{"formula": "Mg7SiN6", "sg": "Ibam", "case": "(103) surface", "xc": "r2SCAN", "surface energy [J m⁻²]": 1.59}
{"formula": "gadolinium iron oxide GdFe3O6", "sg": "P2_1/c", "xc": "HSE06", "calculated band gap [eV]": 2.80}
{"formula": "silver lead hafnium sulfide Ag2PbHf3S8", "sg": "P4_332", "case": "temperature: 300", "xc": "Boltzmann equation in PET-MAD, on a structure that the potential relaxed and DFT didn't", "direction-averaged lattice thermal conductivity at room temperature from the phonon BTE with a machine-learning interatomic potential [W/(m K)]": 1.20, "BTE-calculated κ_latt in the direction of easiest heat flow at room temperature (ML interatomic potential) [W/(m K)]": 1.20, "MLIP-BTE phonon thermal conductivity at room temperature, minimised over all directions [W/(m K)]": 1.20, "ratio of maximum to minimum directional lattice thermal conductivity at room temperature from the Boltzmann transport equation with a machine learning interatomic potential": 1.00, "isotopically pure mean κ_L at room temperature (MLIP, BTE) [W/(m K)]": 1.20, "mode-averaged relative phonon linewidth ⟨Γ/ω⟩ (MLFF + BTE, 300 K) [%]": 3.94}
{"formula": "intermetallic LiSr4", "sg": "I4/mmm", "xc": "phonons alone in r²SCAN, at 300 K", "electron MFP at room temperature [nm]": 15.8}
{"formula": "potassium copper oxide K4Cu2O3", "sg": "C2/c", "xc": "r²SCAN+U", "shear modulus μ [GPa]": 11, "elastic modulus [GPa]": 29}
{"formula": "sodium lithium carbide NaLi2C12", "sg": "P6/mmm", "xc": "r2SCAN", "E_f [eV per atom]": 0.03}
{"formula": "indium zirconium telluride InZr2Te4", "sg": "P2/m", "xc": "r²SCAN+rVV10", "net magnetization [μB/atom]": 0.00}
{"formula": "Mg7Ti9N16", "sg": "R-3m", "xc": "r2SCAN", "energy above the lowest-energy combination of other phases [meV per atom]": 0, "E_coh per atom [eV per atom]": 5.70}
{"formula": "calcium palladium oxide Ca7Pd3O12", "sg": "C2", "xc": "r2SCAN", "calculated band gap [eV]": 1.90}
{"formula": "terbium palladium arsenide Tb3Pd4As4", "sg": "Immm", "xc": "r2SCAN", "remark": "4f moments left out", "net magnetization [μB/atom]": 0.00}
{"formula": "Ti4N3", "sg": "Cmmm", "case": "spin-orbit: if heavy", "xc": "isotropic Eliashberg theory in r²SCAN", "T_c (iso. Eliashberg, r2SCAN, incl. any SOC correction) [K]": 1.5}
{"formula": "Ag1 Ge1 Na3 Te4(111) slab", "sg": "P-43n", "xc": "r²SCAN+rVV10", "remark": "perhaps lowered by a distortion", "surface energy [J m⁻²]": 0.36}
{"formula": "lithium samarium iridium oxide LiSm9Ir4O24", "sg": "I4_1", "xc": "r2SCAN", "remark": "4f moments left out", "net magnetization [μB/atom]": 0.00}
{"formula": "MgZnIn4Ge2N8", "sg": "P-4", "xc": "r²SCANh", "static ε_r": 10.7}
{"formula": "bismuth indium gallium oxide Bi4In8Ga4O21", "sg": "Cm", "case": "(001) facet", "xc": "r2SCAN", "surface energy [J m⁻²]": 0.56}
{"formula": "potassium fluoride KF", "sg": "P6_3/mmc", "xc": "r2SCAN", "bulk modulus B_0 [GPa]": 35, "expt.": "KF (NaCl structure, Fm-3m): bulk modulus = 30.5 GPa (298 K, adiabatic)"}